reaction Mo(acac)* + O* → Mo* + CH3C(O)2CHC(CH3)O* on Mo(321), acac: acetylacetonate
functional: RPBE//rev-vdW-DF2
remark: the barrier may be too low, as DFT didn't follow the whole path
transition-state energy relative to the separately adsorbed reactants: 2.64 eV